1. YAg₂Si₂ [I4/mmm, #139], dilute Hf impurity: DFT (r2SCAN) (remark: it replaces Y; with a chemical potential of -2.1 eV for the replaced atom) impurity solution energy relative to its pure element 0.01 eV
2. SrCo2Al9 [P6/mmm], dilute Mn solute: DFT (r2SCAN) (remark: it replaces Co; with a chemical potential of -1.75 eV for the replaced atom) impurity solution energy relative to its pure element -0.30 eV